Computed values

Calculations on In$_5$GaP$_5$As [P3m1] with GGA-PBEsol yield a volume of 24.9 Å³/atom.